Computed values

1. tetragonal Bi2ErO4Cl (space group No. 123), negative charge carriers (e⁻): r2SCAN + SOC 600 K Seebeck coefficient when doped to 1e+18 carriers per cubic centimeter -437 μV K⁻¹, 600 K Seebeck coefficient when doped to 1e+19 carriers per cubic centimeter -245 μV K⁻¹, 600 K Seebeck coefficient when doped to 1e+20 carriers per cubic centimeter -89 μV K⁻¹
2. SrCF (space group C2/m), holes: r2SCAN + SOC (remark: The holes are so heavy that they may hop rather than move in bands, which the calculation assumes) 600 K Seebeck coefficient when doped to 1e+18 carriers per cubic centimeter 850 μV K⁻¹, 600 K Seebeck coefficient when doped to 1e+19 carriers per cubic centimeter 652 μV K⁻¹, 600 K Seebeck coefficient when doped to 1e+20 carriers per cubic centimeter 453 μV K⁻¹, 600 K Seebeck coefficient when doped to 1e+21 carriers per cubic centimeter 254 μV K⁻¹